First-principles data

tetragonal Zr3TiN4H4 (space group I4mm) | r2SCAN | cell volume per atom 11 Å³/atom
Ba3ZnN2O (space group P4/mmm) | r2SCAN+SOC | cell volume per atom 22 Å³/atom